| Compound | Space group | Case | Functional | Remark | Theoretical band gap [eV] | experimental value |
|---|---|---|---|---|---|---|
| triclinic C6H12S2 | P-1 | - | GW (G0W0@r2SCAN) | - | 4.93 | - |
| monoclinic C3H8ClNO4 | P21/c | at 4 GPa | r2SCAN+D3(BJ) | - | 7.12 | - |
| cubic YTiF6 | Fm-3m | +1% biaxial strain in the (110) plane | r2SCAN-L | doubtful: the cells may be in different spin or electronic states, so their differences needn't come from the stated change | 0.47 | - |
| cubic NbPt3 | Pm-3m | +1.5% uniaxial strain along [001] | PBEsol | - | 0.00 | - |
| SO2 | Aea2 | at 1 GPa | HSE06+D3 | - | 4.28 | - |
| tetragonal K2In3 | I4/mmm | - | evGW0@r2SCAN | - | 0.68 | - |
| tetragonal MgHg2ZnTe4 | P-4m2 | +1% uniaxial strain along [001], other dimensions held | HSE06 | - | 1.08 | - |
| rhombohedral KYIn2Cl6 | R3 | R3 order with 40% unlike pairs | HSE06 | doubtful: it relaxed to a cell whose proportions differ from the given one's by over 8% | 4.43 | - |
| trigonal TaMoSi2C4 | P3m1 | P3m1 order with 10% unlike pairs | N12-SX | - | 0.00 | - |
| Sr6IrO | P-31m | +1.6% uniaxial strain along [0001], other dimensions held | r2SCAN | - | 0.00 | - |
| monoclinic Hf2CrSi2 | C2/m | spins ferromagnetic | r2SCAN | - | 0.00 | - |
| monoclinic La2Ni4Sb2CN | C2/m | -1.5% uniaxial strain along [010] | HSE06 | - | 0.00 | - |
| Magnéli phase violet tungsten oxide | - | +1.5% biaxial strain in the (001) plane, other dimensions held | PBEsol | - | 0.00 | - |
| monoclinic Ti2Ta2Se7Te | Pm | -3% biaxial strain in the (001) plane | HSE06+D3(BJ) | - | 0.00 | - |
| trigonal Pb3S2Te | P-3m1 | - | HSE06 | - | 0.78 | - |
| trigonal La3LuSc2O9 | P3m1 | - | PBEsol | - | 2.64 | - |
| rhombohedral Co4NiVS8 | R3m | - | OFR2 | - | 0.00 | - |
| Hg2Cd3Se5 | R3m | on the lattice of Hg2Zn3Se5 | HSE06 | - | 0.83 | - |
| orthorhombic Ag2HgSnTe4 | Pmm2 | - | HSE06 | - | 0.00 | - |
| orthorhombic MgHg4Zn2Te7 | Imm2 | - | HSE06 | - | 0.79 | - |
| MnP-type zirconium monotelluride | Pnma | +1.5% shear strain between [010] and [001] | HSE06 | - | 0.00 | - |
| Nb3W3Ga2 | R32 | +1.5% biaxial strain in the (11-20) plane | LDA | - | 0.00 | - |
| monoclinic C14H24N2NiO15P4 | C2/c | - | HSE06 | - | 4.00 | - |
| monoclinic Mg4HgPbSe4Te2 | Cm | +3% biaxial strain in the (010) plane, other dimensions held | DD-RSH-CAM | - | 1.88 | - |
| hexagonal silicon carbide (SiC) | P63/mmc | - | HSEsol | - | 1.64 | SiC (2H, P63mc): band gap = 3.2 eV |
| tetragonal Ti3Ni4 | I4/mmm | - | BEEF-vdW | - | 0.00 | - |
| tetragonal TaNbCo4Mo2 | P-4m2 | on the lattice of TaNbW4Mo2 | r2SCAN | - | 0.00 | - |
| tetragonal Mg4GaSn5 | P4/mmm | - | mBEEF | - | 0.00 | - |
| rhombohedral Pb3CdS2Se2 | R3m | -1.5% biaxial strain in the (11-20) plane | GW (G0W0@r2SCAN) | - | 0.98 | - |
| Fe2Se3O12 | P21/c | - | HSE06 | not the ground state | 3.78 | - |
| tetragonal KAlSe2 | I-42d | at 2 GPa | GW (G0W0@r2SCAN) | - | 4.54 | - |
| orthorhombic bromine (Br) | Immm | - | rVV10 | - | 0.00 | - |